DFT results

At the r²SCAN+D3(BJ)-ATM level, TiO2(B) (C2/m, monoclinic) (+1.5% shear strain between [001] and [010]) shows a mean electronic relative permittivity of 5.534 and a long-wavelength refractive index (mean over directions) of 2.352. Measurements on unstrained TiO2 (phase not stated) find a refractive index of 2.7 (at 632 nm, 298 K). Measurements on unstrained TiO2 (rutile, P42/mnm) find an electronic permittivity of 7.37 (weighted mean over directions). According to DFT (PBEsol), SrBe2P2 (P-3m1, trigonal) (remark: doubtful) has a mean electronic relative permittivity of 10.16, a mean lattice thermal conductivity at 300 K of 16.75 W/(m K), a lattice thermal conductivity across the c axis at 300 K of 19.83 W/(m K), a lattice thermal conductivity along the c axis at 300 K of 10.59 W/(m K), a mean lattice thermal conductivity at 300 K with a single isotope of each element of 16.84 W/(m K) and a long-wavelength refractive index (mean over directions) of 3.188. According to AM05, CsAgSnCl6 (P312, trigonal) has a mean electronic relative permittivity of 2.735 and a long-wavelength refractive index (mean over directions) of 1.654. At the r2SCAN meta-GGA level, Cs4RbCuO2Te (P4/mmm, tetragonal) (on the lattice of Cs4RbCuO2Se) (remark: doubtful) shows a mean electronic relative permittivity of 3.504 and a long-wavelength refractive index (mean over directions) of 1.872. At the DFT (PBEsol) level, LiAlSnPbO6 (R3, rhombohedral) shows a mean electronic relative permittivity of 5.161 and a long-wavelength refractive index (mean over directions) of 2.272. According to r2SCAN meta-GGA, Cs2SrZn2S4 (C2/m, monoclinic) has a mean electronic relative permittivity of 4.123 and a long-wavelength refractive index (mean over directions) of 2.031. At the r2SCAN meta-GGA level, AgTlSnCl6 (P312, trigonal) shows a mean electronic relative permittivity of 3.252 and a long-wavelength refractive index (mean over directions) of 1.803. According to GAM, CsKRb2Br4F4 (Amm2, orthorhombic) has a mean electronic relative permittivity of 2.758 and a long-wavelength refractive index (mean over directions) of 1.661. According to DFT (PBEsol), KBaBi (F-43m) (remark: doubtful) has a mean electronic relative permittivity of 6.865 and a long-wavelength refractive index (mean over directions) of 2.620. At the r2SCAN meta-GGA level, Cs2ZrBr5Cl (Cm, monoclinic) shows a mean electronic relative permittivity of 3.225 and a long-wavelength refractive index (mean over directions) of 1.796. At the r2SCAN meta-GGA level, ZnScGaS3Te (P1, triclinic) shows a mean electronic relative permittivity of 5.994 and a long-wavelength refractive index (mean over directions) of 2.448. At the DFT (PBEsol) level, NaIrS2 (P-3m1, trigonal) (remark: doubtful) shows a mean electronic relative permittivity of 10.07 and a long-wavelength refractive index (mean over directions) of 3.173. According to r2SCAN meta-GGA, HgMg3Te4 (Amm2) (+1% uniaxial strain along [001]) (remark: doubtful) has a mean electronic relative permittivity of 6.370 and a long-wavelength refractive index (mean over directions) of 2.524. At the DFT (PBEsol) level, Ti4Pt4SnSi3 (I-42m, tetragonal) (remark: doubtful) shows a mean electronic relative permittivity of 18.59, a mean lattice thermal conductivity at 300 K of 19.67 W/(m K), a lattice thermal conductivity across the c axis at 300 K of 20.20 W/(m K), a lattice thermal conductivity along the c axis at 300 K of 18.63 W/(m K), a mean lattice thermal conductivity at 300 K with a single isotope of each element of 20.11 W/(m K) and a long-wavelength refractive index (mean over directions) of 4.312. According to r2SCAN meta-GGA, Ba3In4O9 (R32, rhombohedral) has a mean electronic relative permittivity of 4.306, a long-wavelength refractive index (mean over directions) of 2.075 and a birefringence (extraordinary less ordinary index) of 0.047. At the DFT (PBEsol) level, SiGe (P2_1, monoclinic) (remark: doubtful) shows a mean electronic relative permittivity of 28.93 and a long-wavelength refractive index (mean over directions) of 5.379.